DFT results

Calculations on WSe3 [P-421m] with PBE+D3(BJ) yield a DOS near EF (about ±0.4 eV) of 0.607 states/eV per atom and a ΔE (vs. P4/ncc phase) of 312.5 meV per atom.

Calculations on In3Al3N4As2 [P3m1] with LAK yield a DOS near EF (about ±0.4 eV) of 0.044 states/eV per atom.